Computed values

Crystal	Space group	Functional	Remark	Reciprocal of the direction-averaged inverse hole effective mass [m₀]	Γ-point frequency of the computational cell's topmost phonon branch [cm^-1]
triclinic Br3 Cu2 I3 Te1	P1	LDA	doubtful: this method may have relaxed the cell to another structure than the given one	0.757	224.8